Formula  Space group  Functional  Remark  Result
HgSc5Cr5F30  I-4  r²SCAN+U  -  volume per atom 14.8 A^3/atom
ScHfCr3As5  R3m  r²SCAN  the magnetic order is undecided  largest local moment 2.97 μ_B; J<sub>s</sub> 0.21 T; magnitude of the spin polarisation P at the Fermi energy 32 %; energy of the lowest non-ferromagnetic order relative to the ferromagnetic state -57 meV per magnetic atom